Computed values

unterminated α-Al₂O₃(0001), one impact of a neutral 25 eV Ar atom, incident along the normal, aimed at a point 0.1 Å from the highest Al atom, on a line that passes 0.10 Å from Al at the top and 1.61 Å from O 0.1 Å below the top, slab at 0 K / r2SCAN molecular dynamics (remark: not checked against measurements; one trajectory, not a mean) / Ar kinetic energy after reflection 1.78 eV / scattered Ar energy normalized to its incident energy 7.1 % / θ_out of reflected Ar w.r.t. the surface normal 5 degrees / deflection angle of the reflected Ar from its incoming direction 175 degrees
initially bare TiN(100), after adding 8.4 Cl per nm², one impact of a neutral 50 eV Ar atom, at normal incidence, aiming point 0.1 Å from the highest-lying atom (Cl), impact line 0.10 Å from Cl 2.2 Å higher than the top and 0.10 Å from Ti at the top, slab temperature 0 K / r2SCAN molecular dynamics (remark: not checked against measurements; one trajectory, not a mean) / Ar kinetic energy after reflection 1.53 eV / scattered Ar energy normalized to its incident energy 3.1 % / θ_out of reflected Ar w.r.t. the surface normal 34 degrees / deflection angle of the reflected Ar from its incoming direction 146 degrees / energy along the normal that the Cl ejected from the front lacks to escape 0.30 eV / lateral kinetic energy of the Cl ejected from the front (as it comes clear) 0.24 eV
silicon (100)-(2×1) with each dimer atom bonded to one hydrogen, after 6.8 per nm² of the hydrogen is replaced by chlorine, one impact of a neutral 25 eV Ar atom, normal incidence aimed 1.95 Å from Cl and 1.23 Å from Si, these being 1.9 Å above and 2.5 Å below the top respectively, slab at 0 K / r2SCAN molecular dynamics (remark: not checked against measurements; one trajectory, not a mean) / Ar kinetic energy after reflection 0.82 eV / scattered Ar energy normalized to its incident energy 3.3 % / θ_out of reflected Ar w.r.t. the surface normal 34 degrees / deflection angle of the reflected Ar from its incoming direction 146 degrees